Computed values

formula, system, theory, remark, Arrhenius parameter E_a for the rate constant from the adsorbed state at 250 °C [eV], log10 of the rate constant from the adsorbed state in s⁻¹ at 250 °C, log10 of the reverse rate constant in s⁻¹ at 250 °C, log10 of the reaction probability at 250 °C
amorphous SiO2 with 4.1 OH/nm², "reaction O-[C3H9Si]* + MoCp2H2 → O-MoH(C5H5)2* + [C3H9Si]H (MoCp2H2 = bis(cyclopentadienyl)dihydridomolybdenum) at a full inhibitor layer of (dimethylamino)trimethylsilane (bound by SiMe3(NMe2) + H* → SiC3H9* + C2H7N; 2.8 per nm²), 1.45 nm² cell, gas at 10 Pa", transition-state theory on optB88-vdW//r2SCAN+rVV10, not checked against measurements; a spectator ligand has slipped on or left its metal; one patch of a glass that a learned potential made; the slab has a lower form; with estimated vibrations, 3.41, -20.1, -2.9, -30.6